GGA-PBE predicts that Sr2TiNbO6 (space group P4/mmm) (+3% shear strain between [110] and [001]) has an average DOS within approximately ±0.2 eV of the Fermi level of 0.194 states/eV per atom.

GGA-PBE predicts that zinc-blende SiGe (space group F-43m) has an enthalpy of formation of 0.02 eV per atom.